Simulation summary

kesterite BeCu$_2$S$_4$Sn by r²SCAN → density ρ 4.33 g cm⁻³, decomposition energy ΔE$_d$ (compound minus competing phases) 15 meV/atom, cohesive energy per atom 3.95 eV atom⁻¹
AlCrO$_4$Zn (#74) by r2SCAN+U → formation energy from the elements -2.62 eV atom⁻¹
Na13Cd2 (P-1), (110) surface by r2SCAN+rVV10 → workfunction 2.85 eV
BiFeMnO$_6$Sr (#146) by r2SCAN+U → bulk elastic modulus 155 GPa
Mg2ZnN2 (I4/mmm) by HSE06 → κ$_L$ along a at 300 K (HSE06, BTE) 15.20 W m⁻¹ K⁻¹, HSE06 phonon thermal conductivity in the b direction at 300 K from Boltzmann transport theory 15.20 W m⁻¹ K⁻¹, κ$_L$ along c at 300 K (HSE06, phonon BTE) 19.04 W m⁻¹ K⁻¹, κ-weighted median phonon MFP (HSE06, BTE, 300 K) 32.6 nm, average lattice thermal conductivity without isotope scattering at 300 K from the Boltzmann transport equation using HSE06 17.62 W m⁻¹ K⁻¹, HSE06-BTE ratio of four-phonon to total scattering for heat-conducting modes at T = 300 K 6.0 %
Bi$_2$ClNdO$_4$ (#123) by Boltzmann equation in the hybrid HSE06 → off-diagonal share of the phonon thermal conductivity at 300 K calculated with HSE06 5.14 %, κ$_{ph}$ anisotropy ratio (max/min, 300 K, HSE06-BTE) 8.50, HSE06 Boltzmann-transport lattice thermal conductivity κ$_l$ along the poorest-conducting direction at 300 K 0.77 W m⁻¹ K⁻¹, HSE06 average phonon linewidth-to-frequency ratio at 300 K 3.7 %, average lattice thermal conductivity at 300 K from the Boltzmann transport equation (HSE06) 4.61 W m⁻¹ K⁻¹
Fe$_{13}$Ge$_2$ (#2) by r2SCAN+rVV10, with independent particles → k (film, λ = 365 nm) 2.69, Re(ñ) of the film at 365 nm 2.59
Co$_3$Sb$_8$Th$_4$ (#111) by r2SCAN+rVV10 → V/N 24.5 Å³/atom